Simulation summary

CaO9Sr2Ti3 in P4/mmm, no. 123 was studied in r²SCAN+rVV10, where its density equals 4.77 g/cm3, its formation energy ΔEcp relative to the most competing phases equals 24 meV/atom and its cohesive energy of the solid equals 6.59 eV/atom.
CuGd2RbSe4 in Cmcm, no. 63 was studied in r²SCAN+rVV10, where its magnetic moment equals 0.00 Bohr magnetons per atom.
Within r²SCAN+rVV10, Y2SbSe in R-3m is found to have a V/N of 26.6 Å3/atom.
GaMg2Pt3 in R-3m, no. 166 was studied in DFT (r2SCAN), where its magnetic moment equals 0.00 Bohr magnetons per atom.
Sb5TeY6 in C2/m, no. 12 was studied in r²SCAN+rVV10, where its shear elastic modulus equals 42 GPa and its modulus of elasticity in tension equals 105 GPa.
orthorhombic LaInO3 in Pnma was studied in a search for surface states (r²SCAN) (remark: may differ on a face or cut of like energy), where its calculated extent of unoccupied surface states into the band gap equals 0.59 eV, its calculated in-gap extent of occupied surface states above the bulk VBM equals 0.17 eV and its calculated total extent of surface states into the band gap equals 0.76 eV.
A neutral carbon vacancy (Vac_C) in C2TaV2 in R-3m, no. 166 (carbon-rich environment) was studied in DFT (r2SCAN), where its formation enthalpy equals 1.47 eV.
Ba3O7Sr4 in Immm, no. 71 was studied in r²SCANh, where its calculated band-gap energy equals 3.65 eV.
cubic SrTiO3 in Pm-3m was studied in r²SCAN+rVV10, for its lowest face, where its E_surf equals 1.41 J/m² and its ionisation energy (IE) for this crystal face equals 4.23 eV.
Mn7Ru3 in P21, no. 4 was studied in DFT (r2SCAN), where its bulk elastic modulus equals 126 GPa.
Cu16In7O32V in C2, no. 5 was studied in r²SCAN+U, where its density equals 6.94 g/cm3 and its formation energy ΔEcp relative to the most competing phases equals 74 meV/atom.
Within HSE06+D3, Cl6SnTl2 in Fm-3m, no. 225 is found to have a calculated minimum vertical gap between the valence and conduction bands of 3.95 eV, a bandgap calculated with spin–orbit coupling (SOC) of 3.88 eV, a density of 4.74 g/cm3 and a formation energy ΔEcp relative to the most competing phases of -97 meV/atom.
Within hybrid DFT (HSE06), P2PdRb2 in Cmcm, no. 63 is found to have a calculated band-gap energy of 1.77 eV.
Within hybrid DFT (HSE06), Th2C2Te in C2/c is found to have a V/N of 21.6 Å3/atom.
Cu6Si2Y (114) in I4/mmm, no. 139 (slab: large) was studied in RPBE, where its E_ads(H) from RPBE equals -0.286 eV.
Within r²SCAN+rVV10, Cu7Ni3 in C2/m, no. 12 is found to have a magnetic moment of 0.00 Bohr magnetons per atom.